First-principles data

trigonal In$_2$Au$_3$PdCa$_2$ (space group P3m1) was studied in DFT-PBEsol, where its heat of formation equals -0.64 eV/atom.
Within DFT-HSE06, tetragonal ordered In$_{0.75}$Al$_{0.25}$As$_{0.5}$Sb$_{0.5}$ (space group P$\bar{4}$m2) (under uniaxial strain of +3.6% in the [100] direction, other dimensions fixed) is found to have a theoretical bandgap of 0.22 eV.
tetragonal ordered Hg$_{0.25}$Zn$_{0.75}$Te (space group I$\bar{4}$2m) was studied in DFT-HSE06, where its volume per atom equals 30.4 Å^3/atom.
Within DFT-r2SCAN, rhombohedral AlMo$_4$W$_2$Ti (space group R3m) is found to have a volume per atom of 15.6 Å^3/atom.
Na2LiSbTe4 (space group I-4) was studied in TASK, where its theoretical bandgap equals 0.76 eV.
Within DFT-r2SCAN, monoclinic Au$_6$Si$_2$O$_7$ (space group C2/m) (cell parameters taken from Ag$_6$Si$_2$O$_7$) is found to have an avg. NN distance r$_{NN}$ of 1.841 angstrom and an average first-shell bond length around the Au site of 2.340 angstrom.
Within GW (G₀W₀@PBEsol), trigonal ordered MgS$_{0.125}$Se$_{0.875}$ (space group P3m1) (biaxially strained by -1.5% in the (0001) plane) is found to have a theoretical minimum direct band gap of 4.063 eV.
Experimentally, Si (diamond-type) has a band gap of 1.1 eV (indirect). Within DFT-HSE06, ST12 elemental silicon is found to have a theoretical bandgap of 1.74 eV.
Within r2SCAN0, CsO2Cl (space group Cmcm) (+1.5% biaxial strain in the (100) plane) is found to have a theoretical bandgap of 5.32 eV.
Within DFT-PBEsol, tetragonal Zn$_2$Rh$_4$TiGe (space group P4/mmm) (P4/mmm site ordering, fraction of unlike pairs = 67%) is found to have a DOS within ~0.4 eV of E$_F$ of 0.401 states/eV per atom and a relative energy vs. the P4/mmm ordering with 100% heteroatomic pairs of 22.33 meV atom⁻¹.
Within PET-MAD-S 1.6 (machine-learned potential), rhombohedral Zn$_2$CdBa (space group R3m) is found to have a lowest Γ-point phonon frequency excluding acoustic modes (imaginary reported as negative) of 55.03 cm-1.
Within PBEsol+D3, rhombohedral InCuSi$_2$O$_6$ (space group R3) (biaxially strained by -0.5% in the (0001) plane) is found to have a theoretical minimum direct band gap of 0.634 eV.
Within AM05, Ti2SnO (space group P63/mmc) is found to have a DOS within ~0.2 eV of E$_F$ of 0.621 states/eV per atom.
trigonal ordered Ga$_{0.75}$Al$_{0.25}$Se$_{0.625}$S$_{0.375}$ (space group P3m1) (biaxially strained by +1.5% in the (0001) plane) was studied in HSE06+D3, where its unit-cell parameter a equals 3.742 angstrom, its c-axis lattice parameter equals 32.35 angstrom, its mass density equals 4.077 g/cm^3, its avg. NN distance r$_{NN}$ equals 2.420 angstrom, its shortest Ga–X distance (X in the first shell) equals 2.383 angstrom and its longest Ga–neighbour distance in the first coordination sphere equals 2.504 angstrom.
C8H9NSe (space group P-1) was studied in AK13, where its theoretical minimum direct band gap equals 2.492 eV.
Within DFT-HSE06, monoclinic Al$_6$N$_2$P$_3$Sb (space group Pm) (remark: doubtful: it includes the strain energy of another functional's geometry) is found to have a heat of formation of -0.62 eV/atom.